First-principles data

Cl8PbSrZn2 (I-4, no. 82); GGA-PBEsol; ΔEf -1.5 eV per atom
HgPb3S5Zn (R3m, no. 160); GGA-PBEsol; ΔEf -0.3 eV per atom
AgCu3Zn (C2/c, no. 15); HSE; ΔEf 0.0 eV per atom
MgSSeZn (P6_3mc, no. 186); vdW-DF-C09; ΔEf -1.1 eV per atom
CaCuSbTe3 (P2_1/m, no. 11); MACE-MPA-0 (machine-learned potential) (remark: doubtful: it relaxed to a cell whose proportions differ from the given one's by over 8%); ΔEf -0.6 eV per atom
BaPb3Rh (I4mm, no. 107); GGA-PBEsol; ΔEf -0.4 eV per atom
Nb2S5 (Pnma, no. 62); GGA-PBEsol; ΔEf -0.7 eV per atom
IrMg2O6Zn (R3, no. 146); LDA (remark: doubtful: it includes the strain energy of another functional's geometry); ΔEf -2.1 eV per atom
AuNi4RuSi6 (Pmm2, no. 25); WC; ΔEf -0.4 eV per atom
AuNiPd2Sn4 (P-3m1, no. 164); r²SCAN; ΔEf -0.3 eV per atom
RhMn3Ag2 (Amm2); r²SCAN (remark: not the ground state); ΔEf 0.0 eV per atom
Ti2MoCu (Fm-3m); LAK (remark: doubtful: it includes the strain energy of another functional's geometry); ΔEf -0.1 eV per atom
F6Hg3S2Si (P-3m1, no. 164); SevenNet-l3i5+D3(BJ) (machine-learned potential); ΔEf -1.8 eV per atom
Bi2Nb3VZr3 (P-62m, no. 189); PET-OMat-S (machine-learned potential); ΔEf -0.1 eV per atom
Se8TaW3 (P-6m2, no. 187); r2SCAN+D3(BJ); ΔEf -0.7 eV per atom
IrNiRuSi3 (Pm, no. 6); HSE; ΔEf -0.6 eV per atom
Sr2ScFe3O9 (P-3m1); r²SCAN; ΔEf -2.3 eV per atom
In4Ir2Mn (R-3m, no. 166); r²SCAN (remark: not the ground state); ΔEf -0.3 eV per atom
Cs2H5Ni (P4/mmm, no. 123); HSE; ΔEf -0.2 eV per atom
MoCu3RuNi3 (Aem2); GGA-PBEsol; ΔEf 0.1 eV per atom
Ge2NiSi2V3 (Pmm2, no. 25); MACE-MPA-0 (machine-learned potential); ΔEf -0.2 eV per atom
LaO6SbTa (P312, no. 149); LDA (remark: doubtful: it includes the strain energy of another functional's geometry); ΔEf -2.8 eV per atom
Ca2F7K3 (I4/mmm, no. 139); GGA-PBEsol; ΔEf -3.3 eV per atom
Ba4Pd (Pm-3m, no. 221); MACE-MPA-0 (machine-learned potential); ΔEf -0.2 eV per atom